Computed values

Compound, Symmetry, Case, Functional, E_vac − E_CBM [eV]
ZnLiRbO₂, I-4m2, "(100) facet, thickness t = 7.0 Å", mBEEF, 2.38
ordered Zr₀.₂₅Ti₀.₇₅Se₂, -, freestanding sheet, r²SCAN, 5.45
Pb₆MgS₇, C2/m, "(100) facet, thickness t = 12.9 Å", MS0, 3.09
TaSr₂RbO₅, Immm, "(100) facet, thickness t = 8.0 Å", HSE, 0.90
KCNS, -, "film, in (010) orientation,, ≈13 Å thick, S → Te substitution at the outermost S sites", HSE06@PBE, 1.47
ordered Ga₀.₆Al₀.₄P₀.₄Sb₀.₆, R3m, "(11-20) facet, thickness t = 4.1 Å", r²SCAN, 3.64
SbS₂, -, "substitutional Se on the S site (next to 1 Sb) in a sheet, sublattice concentration 1/20", r²SCAN, 3.35
AlGaNAs, Pmn2₁, "(110) facet, thickness t = 12.6 Å", OFR2, 5.04
PdCs₂S₂, Immm, "(010) facet, thickness t = 11.0 Å", r²SCAN, 3.16
AuBa₂O₂I, R-3m, "(11-20) facet, thickness t = 8.7 Å", rev-vdW-DF2, 2.04
Be₂RaP₂, I4/mmm, "(100) facet, thickness t = 7.5 Å", BEEF-vdW, 3.96
Cd₂Tl₃I₇, Pbam, "(010) facet, thickness t = 22.1 Å", TASK, 2.95